Relaxed structures from a DFT study of these cases:
- cleavage on the (100) plane of HfC (Fm-3m)
- the (100) surface of HfC (Fm-3m); cut between atomic planes 2.32 Å apart, with Hf and C outermost on both sides

They can include metastable forms, forms that only their symmetry keeps from distorting, and reference structures, such as a clean host or a free molecule. Many lattices were held, and may come from another functional. Learned potentials proposed many of the starting structures, and made any amorphous part.

A slab (7 C and 7 Hf atoms), relaxed in r2SCAN with the first 2 atoms held:
14
Lattice="3.2815 0 0 0 3.2815 0 0 0 26.4" pbc="T T F"
Hf 0 0 13.211
C 1.641 1.641 13.211
C 0 0 6.25
Hf 1.641 1.641 6.332
Hf 0 0 8.595
C 1.641 1.641 8.551
C 0 0 10.881
Hf 1.641 1.641 10.897
C 0 0 15.541
Hf 1.641 1.641 15.525
Hf 0 0 17.828
C 1.641 1.641 17.872
Hf 1.641 1.641 20.09
C 0 0 20.173
